First-principles data

HSE gives U₃SrCs₂S₈ (R3m, rhombohedral) a calculated energy band gap of 2.35 eV.

r²SCAN gives Pt4Zn3In (I4/mmm) an electron occupation of the 5p subshell per indium atom of 2.6 and a centroid of the occupied In 5p PDOS (E_F = 0) of -4.75 eV.